First-principles data

When AgCu<sub>4</sub>In in Cmmm is calculated with OFR2, the formation energy is 0.0 eV per atom.
We ran DFT (PBEsol) on Mg4CuGa in I422 (-1.5% biaxial strain in the (100) plane) and found that its density of states within about 0.2 eV of the Fermi level is 0.387 states/eV per atom and its mean in-plane stress, positive in tension is -0.827 GPa.
We ran HSE06 hybrid DFT on GaIn<sub>3</sub>S<sub>2</sub>Se<sub>4</sub> in Cm (remark: doubtful: it includes the strain energy of another functional's geometry) and found that its energy of mixing from In2SSe2 and Ga2SSe2 in the I41md structure is -0.212 meV/atom.
When Be<sub>5</sub>MgS<sub>2</sub>Te<sub>4</sub> in P3m1 is calculated with r2SCAN meta-GGA (remark: without LO-TO splitting), the highest zone-center phonon is 610 cm⁻¹.
When HfCoNiSi3 in R3m (+0.5% biaxial strain in the (0001) plane) is calculated with DFT (PBEsol) (remark: without LO-TO splitting), the highest zone-center phonon is 343 cm⁻¹.
When CoSnZn<sub>2</sub> in P6<sub>3</sub>/mmc is calculated with DFT (PBEsol), the lowest optical phonon at the zone centre (negative if imaginary) is 66.05 cm⁻¹.
We ran DFT-LDA on Br<sub>2</sub>F<sub>4</sub>Rb<sub>2</sub>Se in I4/mmm and found that its formation energy is -2.0 eV per atom.
We ran r2SCAN+SOC on Cl<sub>6</sub>FeH in C2/m (external pressure of 2 GPa) and found that its largest spin moment on one atom is 2.563 μB and its largest orbital moment on one atom, in size is 0.024 μB.
When S<sub>2</sub>Zr in P6<sub>3</sub>mc is calculated with RS-DDH, the calculated smallest direct gap is 2.412 eV.
We ran r2SCAN meta-GGA on Hg<sub>2</sub>MgTe<sub>4</sub>Zn in P3m1 and found that its lowest optical phonon at the zone centre (negative if imaginary) is 17.84 cm⁻¹.
When C<sub>2</sub>NbTi in P-6m2 is calculated with r2SCAN+SOC, the density of states within about 0.2 eV of the Fermi level is 0.281 states/eV per atom and the mean Fermi velocity is 6.072 10⁵ m/s.
When BiC<sub>2</sub>O<sub>3</sub> in C2/m is calculated with MN12-SX, the calculated band gap is 3.7 eV.
We ran DFT-LDA on WGe2 in I4/mmm and found that its density of states within about 0.2 eV of the Fermi level is 0.278 states/eV per atom and its mean Fermi velocity is 4.668 10⁵ m/s.
When zinc-blende GaP in F-43m is calculated with PET-OMat-S+D3(BJ) (machine-learned potential), the mean lattice thermal conductivity at 300 K is 112.0 W/(m K) and the mean lattice thermal conductivity at 300 K with a single isotope of each element is 126.7 W/(m K). In experiments on GaP (F-43m), the thermal conductivity is 0.8 W/(cm K).
When BiPS<sub>3</sub>SbSc<sub>6</sub> in C2 is calculated with HSE06 hybrid DFT, the calculated band gap is 0.0 eV.
When Cu<sub>2</sub>STe in Cmc2<sub>1</sub> is calculated with HSE06 hybrid DFT (remark: without LO-TO splitting), the highest zone-center phonon is 325 cm⁻¹.
When Al<sub>5</sub>InP<sub>6</sub> in C222 is calculated with optPBE-vdW, the hole mass (harmonic mean over directions) is 0.404 m_e.
We ran GAM on BaCaNi in P21/m (-2% uniaxial strain along [100]) and found that its volume is 36 Å³ per atom.
When H<sub>4</sub>La<sub>2</sub>Te in R-3m is calculated with ωB97X, the calculated band gap is 6.9 eV.
We ran DFT-LDA on Al<sub>2</sub>Bi<sub>3</sub>Ga<sub>2</sub>P in R3m and found that its volume is 28 Å³ per atom.
When AsPZr in P4/nmm is calculated with PET-OMat-S (machine-learned potential), the elastic constant C44 is 35.96 GPa, the Poisson's ratio (Hill average) is 0.291, the longitudinal speed of sound in a polycrystal is 5.467 km/s, the transverse speed of sound in a polycrystal is 2.967 km/s and the elastic Debye temperature is 376.6 K.
We ran r2SCAN+SOC on Mg<sub>2</sub>SeTe<sub>3</sub>Zn<sub>2</sub> in P-4m2 (under +1.5% shear between [100] and [001]) and found that its calculated smallest direct gap is 1.950 eV.
We ran SevenNet-0 (machine-learned potential) on AlGa2NO7 in Cm (remark: without LO-TO splitting) and found that its highest zone-center phonon is 1366 cm⁻¹.
When CdF<sub>6</sub>Rb<sub>2</sub> in Fm-3m is calculated with HSE06 hybrid DFT (remark: doubtful: a missing or small moment may come from starting with too little spin, or none), the calculated band gap is 0.0 eV.